| compound | case | method | remark | (+2/+1) CTL referenced to the VBM of β-Ga2O3 [eV] | (+1/0) CTL referenced to the VBM of β-Ga2O3 [eV] | (0/-2) CTL referenced to the VBM of β-Ga2O3 [eV] |
|---|---|---|---|---|---|---|
| Ga vacancy with added H near the interface of amorphous SiO2 on β-Ga2O3(-201) | 2.5 Å into the β-Ga2O3 from interface 1 | HSE06 | one site in one model; includes a wider rearrangement of the stack; this method missed its lab check | 1.41 | 1.42 | 2.26 |